First-principles data

Crystal & Space group & Functional & Co local moment [Bohr magnetons] & Mn local moment [Bohr magnetons] \\
\hline
Ag2CoMnCl6 & R3 & r²SCAN+U & -2.67 & 4.48 \\